Simulation summary

Th₃Ni₄(010) surface (Immm, No. 71) (spin-restricted) was studied in PBE, where its electron work function equals 2.94 eV. The (111) surface of L12 La3In (Pm-3m) was studied in r2SCAN, where its electron work function equals 3.06 eV. rock-salt ThGe(100) surface was studied in PBE, where its electron work function equals 3.91 eV. The (100) surface of AcPdSi3 (I4mm) was studied in r2SCAN, where its electron work function equals 3.58 eV. Within PBE, CsCl-type LuIr(110) surface is found to have an electron work function of 4.00 eV. cubic Laves phase ThIr₂(100) surface was studied in PBE, where its electron work function equals 3.42 eV. ScAg₄(121) surface (I4/m, No. 87) was studied in r2SCAN+rVV10, where its electron work function equals 4.32 eV. IrZn(110) surface (Pm-3m, No. 221) was studied in r2SCAN, where its electron work function equals 5.04 eV. Lu₂C(0001) surface (R-3m, No. 166) was studied in PBE, where its electron work function equals 3.89 eV. TiTc(211) surface (Pm-3m, No. 221) was studied in PBE, where its electron work function equals 3.95 eV. CsTa₃Se₆(0001) surface (P-31m, No. 162) was studied in PBE, where its electron work function equals 1.53 eV. Within r2SCAN, pyrite-type CuS₂(201) surface is found to have an electron work function of 5.36 eV. Within r2SCAN, the (021) surface of Pd4P (Cmmm) is found to have an electron work function of 4.80 eV. Within PBE, the (111) surface of LaB6 (Pm-3m) is found to have an electron work function of 3.91 eV. In experiments on it, the work function is 2.9 eV (single crystal, (111) face, thermionic and retarding methods). The (001) surface of BaAcPd2P2 (P21) was studied in r2SCAN, where its electron work function equals 3.05 eV. β-Th(110) surface was studied in r2SCAN, where its electron work function equals 3.65 eV. In experiments on Th (Fm-3m), the work function is 3.47 eV (photoelectric).